Computed values

Within r2SCAN+rVV10//rev-vdW-DF2, CH$_3$/Mo(321) with 7.2 CH$_3$ nm⁻² preadsorbed (1.11 nm² surface supercell) (remark: the same calculation in rev-vdW-DF2 missed its lab check on clean surfaces; the search may have missed a lower arrangement of the layer) is found to have an adsorption energy (negative if bound) of -2.29 eV and a change in adsorption energy from the clean surface (positive if weaker) of 0.53 eV.